Simulation summary

crystal	case	method	remark	EB(Ga 2p3/2) (adsorbate-free surface E_vac = 0, calibrated to one experimental line) [eV]
amorphous InGaZnO4 with a surface OH density of 6.9 nm⁻²	surface Ga atom (bonded to 3 O, and to O of the adsorbate; 1.3 Å below the adsorbate-free surface's top heavy atom) beside intact adsorbed CO2, coverage 0.86 per nm²	r2SCAN ΔSCF on r2SCAN+rVV10 geometries	its lab check passed, but had no case like this; one small patch, and a learned potential made the glass; the surface is metastable, as it has a lower form; its calibration, in a metal, may not carry over; at best metastable, as a reacted form is lower; a bond of the surface opens	1122.45
clean (10-10) surface of GaN	surface Ga atom (bonded to 3 N, and to N of the adsorbate; 0.1 Å below the adsorbate-free surface's top heavy atom) beside reacted SiMe3(NMe2) (split into C4H12NSi (on Ga and N) and CH3 (on Ga)), coverage 1.01 per nm²	r2SCAN ΔSCF on r2SCAN+rVV10 geometries	its lab check passed, but had no case like this; its calibration, in a metal, may not carry over; other products may be lower	1121.74